polar orthorhombic (Pca21) HfO2 with Ca on 3.12% of the cation sites and compensating vacancies on 1.56% of the O sites, (111) film at -3% biaxial strain, one quasi-random Hf31CaO63 cell by r2SCAN+rVV10 (remark: not checked against measurements) → orientationally averaged static dielectric constant, clamped cell 20.1, out-of-plane static dielectric constant at fixed strain 22.3, average ion-clamped dielectric constant ε_∞ 4.69, static dielectric constant along the long a axis at fixed strain 17.5, clamped static relative permittivity along b 20.5, static dielectric constant along the polar c axis at fixed strain 22.2